Simulation summary

BH2 adsorbed on Ir(211) precovered with 3.7 B per nm² (1.09 nm² cell) was studied in rev-vdW-DF2 (remark: an adsorbed state may be short-lived), where its shortest B-B bond length at the adsorbate/surface interface equals 1.72 Å, its shortest B–Ir bond length between adsorbate and surface equals 2.15 Å, its shortest H–B bond length between adsorbate and surface equals 1.29 Å and its longest intra-adsorbate B-H bond length equals 1.45 Å.